DFT results

When CaGe₃S₄ (Pm, #6) is calculated with rVV10, the E_form is -0.89 eV atom⁻¹. We ran PBEsol on RhPd₃Cr₁₂ (Fm3̄, #202) and found that its E_form is 0.17 eV atom⁻¹. When Ni₂Co₄Fe₆Mn₃ (P1̄, #2) is calculated with PET-OMat-S (machine-learned potential), the E_form is 0.05 eV atom⁻¹. When Al₂InN₃ (Cc, #9) is calculated with PET-OMat-S (machine-learned potential), the E_form is -0.92 eV atom⁻¹.